Simulation summary

interstitial O in amorphous In-Ga-Zn oxide (In:Ga:Zn = 1:2:1), at a site where it rests at charge 0 as a peroxide ion, with O bonded to In at 2.14 Å, In at 2.20 Å, and O bonded to Zn at 2.01 Å, Zn at 2.21 Å, In at 2.25 Å
functional: DFT (r2SCAN)
remark: a learned potential made the glass; not checked against measurements, and a related check on crystals missed; one site in one model
E(0/2-) - E_VBM: 0.93 eV

interstitial H in a TiN(001)/m-ZrO2(010)/TiN(001) stack, 1.9 Å from the electrode's outer plane at interface 1, 9.2×10¹³ per cm²
functional: DFT (r2SCAN)
remark: one site in one model; the defect moves or rebonds away from this site
ΔN_Bader of the electrode due to the defect (positive for electrons gained): -0.33
distance from the H atom to its nearest bonded neighbour, Ti: 1.96 Å
net atomic charge of H from Bader analysis: -0.68 e

fluorinated bixbyite In2O3(111), with 3.4 F per nm², reaction InCl* + 2 F* → In vacancy + InF2Cl(g) at a top In atom (originally bonded to 3 O and 3 F), 1.78 nm² cell
functional: ωB97M-V//r2SCAN+rVV10
remark: not checked against measurements
etch product desorption energy: 6.43 eV

4H polytype of SiC (P6₃mc) in which phosphorus occupies 0.781% of the carbon sites (3.8×10²⁰ dopants per cm³), periodic array of neutral dopants, site beside 4 Si (quasi-cubic), at the undoped r2SCAN lattice, site symmetry 3m, no spin-orbit coupling
functional: LAK on r2SCAN geometries
remark: not checked against measurements; another form is close in energy, and other methods may prefer it
number of free electrons per dopant atom: 1

amorphous In-Ga-Zn oxide (In:Ga:Zn = 3:2:1), O atom (bonded to 2 Ga and 1 Zn; 3.27 Å from the defect) at an O vacancy (charge 0; the missing O was bonded to 2 In, 1 Ga and 1 Zn; nearest metals Zn at 1.7 Å, Ga at 1.7 Å, In at 2.6 Å, In at 3.0 Å and In at 3.7 Å)
functional: HSE06 on r2SCAN geometries
remark: such values missed their lab check; a learned potential made the glass
¹⁷O quadrupolar coupling constant C_Q: 4.62 MHz

gas-phase reaction AlMe2Cl(NCMe) → AlMe2Cl + MeCN, NCMe: acetonitrile
functional: PBE0-D3(BJ)
d_reactant(Al-N), leaving ligand: 2.034 Å
total Wiberg-Mayer bond order to the dissociating ligand: 0.42
k_rel (relaxed force constant) of the bond undergoing dissociation: 92 N/m
net Bader charge on the leaving group in the reactant: 0.00 e
electronic dissociation energy with fragments kept at their geometries in the reactant: 110 kJ/mol

AlI on the Al-terminated (110) surface of Al3Ta
functional: detailed balance with unit sticking on optB88-vdW//rev-vdW-DF2
remark: the same calculation in rev-vdW-DF2 missed its lab check on binding energies; the surface itself rearranges; some starts fell apart, so it may be short-lived
log10 of the desorption rate constant in s⁻¹ at 200 °C: -0.2
log10 of the desorption rate constant in s⁻¹ at 300 °C: 2.6
log10 of the desorption rate constant in s⁻¹ at 400 °C: 4.6

non-crystalline In-Zn oxide of metal composition In:Zn = 1:5, O atom (neighbours Zn at 1.95 Å (which has 4 O), Zn at 1.98 Å (4 O), Zn at 2.03 Å (4 O), Zn at 2.06 Å (4 O); H at 2.18 Å; 2.18 Å from the defect) at interstitial H (charge 0; as H on metal; nearest metals Zn at 1.7 Å, Zn at 1.7 Å, Zn at 2.6 Å, Zn at 2.8 Å and Zn at 2.9 Å)
functional: LAK on r2SCAN geometries
remark: a learned potential made the glass; this form is never the stable one in HSE06
¹⁷O a_iso: -47.5 MHz
principal value of A(¹⁷O) with the smallest magnitude: -26.5 MHz
intermediate-magnitude principal component of the oxygen-17 hyperfine interaction: -26.9 MHz
¹⁷O hyperfine principal value (largest in magnitude): -89.1 MHz

MoF adsorbed on the Mo(321) surface
functional: rev-vdW-DF2
remark: this method missed its lab check
E_f [reference phases: Mo(s), HF(g), H2(g)]: -1.18 eV

HfZrO4 (Cmmm), As on O's site, on the 4g site with 1 Hf + 2 Zr neighbours at a mean 2.10 Å
functional: DD-RSH-CAM
remark: a further charge may be stable; this method missed its lab check
highest stable charge q: 5 e
lowest stable net charge: -1 e

3C-silicon carbide (F-43m), boron-boron pair (B_Si–B_C), in its lowest form at each charge
functional: DFT (r2SCAN)
remark: not checked against measurements
relaxation volume in charge state -1 with the Fermi level at the valence band maximum: -1.0 Å3
charge-state -1 relaxation volume, Fermi level pinned to the conduction band edge: -0.6 Å3
slope of defect formation energy vs. (001) biaxial tensile strain, charge state -1, Fermi level at VBM: 20 meV/%
minimum ∂E_form/∂ε over orientations, uniaxial tension along [110] with lateral relaxation, charge state -1, Fermi level at Ev: 4 meV/%
maximum strain derivative of the defect formation energy over orientations, uniaxial tension along [110], charge state -1, Fermi level at the VBM: 17 meV/%

clean Si(001)-2x1 with its in-plane lattice constant changed by −1.5%, reaction SiH2Cl2(g) → SiH2Cl* + Cl* (dissociative adsorption; the two halves go to the two atoms of one dimer) at whichever two nearby dimer atoms give the lowest path (bare Si and bare Si), 2.29 nm² cell
functional: transition-state theory on HSE06-D3(BJ)//r2SCAN+rVV10
remark: r2SCAN+rVV10 missed its lab check on barriers
log₁₀ of the rate of crossing the barrier from the gas, per free site, in s⁻¹, at p = 1 Torr and T = 400 °C: 4.3
log₁₀ of the rate of crossing the barrier from the gas, per free site, in s⁻¹, at p = 1 Torr and T = 600 °C: 3.6
log₁₀ of the rate of crossing the barrier from the gas, per free site, in s⁻¹, at p = 1 Torr and T = 800 °C: 3.2
log₁₀ of the rate of crossing the barrier from the gas, per free site, in s⁻¹, at p = 1 Torr and T = 1000 °C: 3.0
log10 k (s⁻¹) for barrier crossing from the adsorbed state, 400 °C: 11.3
log10 k (s⁻¹) for barrier crossing from the adsorbed state, 600 °C: 11.4